First-principles data

Formula, Space group, Case, Functional, Volume per atom [Å³ per atom]
MnNiCl2Br2, C2/m, -, rVV10, 23.6
YScAlN3, P3m1, uniaxially strained by +1.2% along [1-100], PET-OMAD-S (machine-learned potential), 11.3